Simulation summary

Pb3SrS2Se2 (space group R-3m) / PET-OMAD-S (machine-learned potential) / shear modulus (Hill average): 25.64 GPa / Young's modulus (Hill average): 65.50 GPa / elastic constant C11: 81.87 GPa / elastic constant C12: 26.35 GPa / elastic constant C13: 39.26 GPa / elastic constant C33: 67.69 GPa
ZnPb2S2Se (space group I-4m2) / HSE06 / computed smallest direct gap: 1.232 eV